DFT results

At the rSCAN level, a (010) slab of Sr3P4 (Fdd2) (d_slab = 4.3 Å) shows an ionization potential of 3.4 eV.
At the PBE0@PBE level, the (11-20) surface of Mg2PBr (R3m) (12.7 Å film) shows an ionization potential of 6.0 eV.
According to PBEsol, a (111) slab of vacancy-ordered double perovskite Cs2TeCl6 (d_slab = 6.0 Å) has an ionization potential of 6.1 eV.
At the revTPSS level, a sheet of Mg2H2O3 (P-3m1) (2 layers) shows an ionization potential of 3.9 eV.
At the r2SCAN level, a (100) slab of NaNO2 (Imm2) (d_slab = 7.1 Å) shows an ionization potential of 5.8 eV.
According to PW91, a (110) slab of YScN2 (P4/mmm) (d_slab = 7.0 Å) has an ionization potential of 3.1 eV.
According to WC, a thin film exposing the (11-20) face of ordered Cd0.5Zn0.5S (approximately 8 Å thick, indexed in the ordered unit cell, with Te on the outermost S sites) has an ionization potential of 5.8 eV.
At the revPBE+D3(BJ) level, an isolated sheet of Sb2Te3 (R-3m) (layer number N = 1) shows an ionization potential of 4.0 eV.
According to PBE, a (11-20) slab of InGaPAs (P3m1) (d_slab = 4.1 Å) has an ionization potential of 5.6 eV.
According to SCAN, an isolated sheet of ordered GaSe0.5S0.5 (P3m1) (3 layers thick) (remark: doubtful) has an ionization potential of 6.1 eV.
At the PBE level, the (010) surface of HfSnO4 (Cmmm) (6.9 Å film) shows an ionization potential of 7.5 eV.
According to PBE+D3(BJ), the (010) surface of SnMgO2 (P21/m) (5.3 Å film) has an ionization potential of 4.4 eV.